Calculated properties

Calculations on a Fe-on-Al substitution in cubic ordered In$_{0.25}$Al$_{0.75}$P (P-43m) (an ordered alloy) with r2SCAN yield an iron Bader net charge at a total defect charge of +1 of 0.88 e, an iron Bader net charge at a total defect charge of 0 of 0.96 e and an iron Bader net charge at a total defect charge of -1 of 0.82 e.